| compound | system | method | remark | E<sub>th</sub> (thermochemical, 0 K) [eV] |
|---|---|---|---|---|
| gas-phase dissociative ionization e⁻ + PdCp(allyl) → PdCp⁺ + allyl + 2 e⁻ | - | PBE0-D3(BJ)//ωB97X-D3(BJ) | not checked against measurements | 9.75 |
| gas-phase reaction e + Ga(O)H → GaH + O⁺ + 2e | - | CCSD(T)//ωB97X-D3(BJ) | not checked against measurements | 17.91 |
| ion-pair production in the gas phase (e + NbFCl<sub>3</sub> → NbFCl<sub>2</sub>⁺ + Cl⁻ + e) | - | CCSD(T)//ωB97X-D3(BJ) | not checked against measurements | 8.68 |
| the gas-phase dissociative ionization e⁻ + Pt(C2H4)(CO)2 → Pt(C2H4)(CO) + CO⁺ + 2 e⁻ | - | PBE0-D3(BJ)//ωB97X-D3(BJ) | not checked against measurements | 15.51 |
| Zr⁻ production from gas-phase ZrH by electron attachment with H atom loss | - | r2SCAN-D4//ωB97X-D3(BJ) | not checked against measurements; a ground state's spin is unsure; an atom's spin-orbit lowering may be too small | 2.22 |
| the gas-phase ion-pair formation e⁻ + TeO2Cl2 → TeOCl2⁺ + O⁻ + e⁻ | - | PBE0-D3(BJ)//ωB97X-D3(BJ) | not checked against measurements | 10.70 |
| the gas-phase ion-pair formation e⁻ + InMe3(py) → InMe3⁻ + pyridine⁺ + e⁻ | py: pyridine | r2SCAN-D4//ωB97X-D3(BJ) | not checked against measurements | 9.22 |
| the gas-phase dissociative electron attachment e⁻ + Co(NMe2) → Co + NMe2⁻ | - | PBE0-D3(BJ)//ωB97X-D3(BJ) | not checked against measurements; a ground state's spin is unsure; an electronic state is unsure | 1.79 |
| gas-phase ion-pair formation e⁻ + ZnEtI → ZnI⁻ + C2H5⁺ + e⁻ | - | B2GP-PLYP-D3(BJ)//ωB97X-D3(BJ) | not checked against measurements | 8.57 |
| gas-phase dissociative ionization e⁻ + SiMe(SH) → SiMe⁺ + SH + 2 e⁻ | - | ωB97M-V//ωB97X-D3(BJ) | not checked against measurements | 10.64 |
| production of PF<sub>3</sub>⁻ plus Mo(PF<sub>3</sub>) by dissociative attachment of a free electron to vapor-phase Mo(PF<sub>3</sub>)<sub>2</sub> | - | ωB97M-V//ωB97X-D3(BJ) | not checked against measurements; a ground state's spin is unsure | 1.84 |
| gas-phase negative ion formation via e⁻ + BiF<sub>2</sub> → BiF + F⁻ | - | B2GP-PLYP-D3(BJ)//ωB97X-D3(BJ) | not checked against measurements | 0.43 |